crystal	symmetry	case	functional	result
Co2PtSi6	Immm	under biaxial strain of -2.25% in the (100) plane	GGA-PBEsol	density of electronic states g(E) within roughly 0.2 eV on either side of the Fermi level 0.277 states/eV per atom; strain energy per atom 13.16 meV atom⁻¹; average of the two in-plane principal stresses (tension taken as positive) -6.937 GPa
SrFeCO2	P4/mmm	under biaxial strain of +2.4% in the (100) plane	r²SCAN	density of electronic states g(E) within roughly 0.2 eV on either side of the Fermi level 0.243 states/eV per atom; spin polarisation in the vicinity of the Fermi level 6.33 %; largest atomic spin magnetic moment 2.915 μB
Au2PdSn	Fm-3m	at the lattice parameters of Au2NiSn	rSCAN	density of electronic states g(E) within roughly 0.2 eV on either side of the Fermi level 0.361 states/eV per atom; Fermi velocity averaged over the Fermi surface 9.604 10⁵ m/s
ZrWN2	P4/mmm	-	GGA-PBEsol	density of electronic states g(E) within roughly 0.2 eV on either side of the Fermi level 0.508 states/eV per atom